Calculated properties

* a-Hf2Si2O5N2, reaction Hf-O + HBr → Hf-Br + H-O of one molecule with one Hf-O bond, at one 2.09 Å bond picked as typical, with the attacked Hf bonded to 5 O and 2 N, and the leaving O to 3 Hf at angles of 99° and 132° to the bond, before the molecule comes: r2SCAN+rVV10 (remark: a learned potential made the glass) atoms-in-molecules (AIM) charge on the Hf undergoing attack 2.56 e, Bader charge on the leaving O atom -1.30 e
* amorphous ternary oxide containing indium and gallium in a mole ratio of 1 to 2, O atom (of a hydroxyl; neighbours Ga at 1.91 Å (which has 5 O), Ga at 2.07 Å (5 O), In at 2.31 Å (6 O); H at 1.003 Å; 1.0 Å from the defect) at interstitial H (charge +1; as a hydroxyl; nearest metals Ga at 2.3 Å, Ga at 2.5 Å, Ga at 2.6 Å, In at 2.8 Å and In at 2.9 Å): LAK on r2SCAN geometries (remark: such values missed their lab check; a learned potential made the glass; the sign means little, as η is near 1) NQCC C_Q for ¹⁷O -4.82 MHz, EFG asymmetry parameter η 0.87
* amorphous phase of In-Ga-Zn-O with 4:1:1 cation stoichiometry, O atom (neighbours Ga at 1.90 Å (which has 3 O), In at 2.12 Å (5 O), In at 2.47 Å (6 O); 3.36 Å from the defect) at an O vacancy holding one H (charge 0; as H on metal; the missing O was bonded to 3 In; nearest metals In at 1.9 Å, In at 2.3 Å, In at 2.8 Å, In at 3.1 Å and Ga at 3.1 Å): LAK on r2SCAN geometries (remark: not checked against measurements; a learned potential made the glass; the structure isn't a minimum in HSE06; this form is never the stable one in HSE06) ¹⁷O Fermi contact term -72.0 MHz, principal value of A(¹⁷O) with the smallest magnitude -55.0 MHz, intermediate-magnitude principal value of the ¹⁷O hyperfine tensor -56.0 MHz, largest-magnitude principal value of the ¹⁷O hyperfine tensor -105 MHz
* bare W(110), band of the W-C stretch of CH bonded to two C and W (mixed with the skeletal bend at CH bonded to two C and two W; skeletal bend at CH bonded to two C and W; the lower in wavenumber of 2 such; one mode per cell) at the reacting site after the step aniline → NHPh* + H* (aniline dissociates at a bond to H), 1.1 nm² cell: rev-vdW-DF2 (remark: not checked against measurements; the product may have lower forms) out-of-plane IR intensity per cell 0.2 km/mol
* bare (10-10)-oriented GaN surface, one impact of a neutral 15 eV Ar atom, incident along the normal, aimed at a point 0.1 Å from the middle of the widest gap between the top atoms, on a line that passes 1.64 Å from N at the top and 1.73 Å from Ga 0.3 Å below the top, slab at 0 K, at the moment of the greatest force on the projectile: r2SCAN molecular dynamics (remark: one trajectory, not a mean) force felt by the impacting particle 15.9 eV/Å, projectile distance to the closest gallium atom 1.80 angstrom, height of the topmost host atom minus that of the projectile -0.34 angstrom, kinetic energy (KE) of the impinging particle 2.98 eV
* α-AlF3(01-12) with one added AlF3 unit, ligand transfer F* + SnCl4 → Cl* + SnFCl3, which hands Cl to the added Al atom (originally bonded to 5 F), 1.92 nm² cell: r2SCAN+rVV10 (remark: this method missed its lab check on barriers; a lower path may exist) activation energy from the adsorbed state 1.97 eV, ETS − E_separated reactants 0.44 eV, backward barrier from the adsorbed product state 1.85 eV, overall activation energy with desorption included, taken as the largest climb from any state to a later one 2.16 eV
* α-cristobalite SiO2(101) with 4.9 single silanols per nm², reaction O-Si(OEt)3* + H2O2 → O-Si(OEt)2(OOH)* + EtOH (co-reactant's ligand exchange; following O-H* + Si(OEt)4 → O-Si(OEt)3* + EtOH; the grafted Si is bonded to one O of the surface), 1.63 nm² cell: r2SCAN+rVV10 newly formed Si–O bond distance in the final state 1.69 angstrom, newly formed H–O bond distance in the final state 0.98 angstrom
* Rh(111) (clean), band of the antisymmetric Rh-N stretch of N bonded to two C and two Rh (mixed with the skeletal bend at N bonded to two C and two Rh; one mode per cell) at the reacting site after the step SiMe3(NMe2) → SiMe3* + NMe2*, 1.0 nm² cell: rev-vdW-DF2 (remark: not checked against measurements; the product may have lower forms) out-of-plane IR intensity per cell 0.0 km/mol
* the reaction H2O* → OH* + H* on Ru(0001) precovered with 11.8 F per nm², 1.02 nm² cell: rev-vdW-DF2 (remark: not checked against measurements) reaction energy for separately adsorbed reactants and products 1.53 eV
* Ge, substitutional bismuth atom next to a substitutional sulfur atom, at the measured lattice, charge 0, spin 1/2, about Cs symmetry, nucleus: Ge with 4 Ge at 2.45 Å, 6.15 Å from the atom with the most spin, mean of 2 alike: DD-PBE0 on HSE06 geometries (remark: this charge is never the stable one; sensitive to the k-mesh) Voronoi atomic spin population ρ 0.026 electrons
* surface-hydroxylated m-ZrO2(001) (7.5 OH_br/nm²), surface O atom (bonded to H and 2 Zr, and to Al of the adsorbate; 0.1 Å above the adsorbate-free surface's top heavy atom) beside the adsorbed product of the step O-H* + AlMe2Cl → O-AlMeCl* + CH4, coverage 0.93 per nm²: r2SCAN on r2SCAN+rVV10 geometries (remark: the product may have lower forms) net Bader charge of the oxygen atom in the ground state -1.38 e, Bader atomic charge q(O) in the core-hole final state, hole charge counted -0.91 e
* hydroxylated monoclinic HfO2(-111) with terminal and bridging OH densities of 2.3 and 2.3 nm⁻² respectively, band of the S-C stretch of CH3 bonded to S (mixed with the skeletal bend at S bonded to C and three O; one mode per cell) at the reacting site after the step OH* + MeSO3H → O3SMe* + H2O, 1.3 nm² cell: r2SCAN+rVV10 (remark: such values missed their lab check in r2SCAN+rVV10; the product may have lower forms) harmonic vibrational wavenumber ν̃ 780 cm⁻¹, harmonic frequency with H replaced by D 737 cm⁻¹